At the r²SCAN level, monoclinic CoFeO(AsO₄) (C2/c, No. 15) shows a ΔHf of -1.41 eV/atom.
At the r²SCAN level, AcOCl (P4/nmm) shows a ΔHf of -3.52 eV/atom.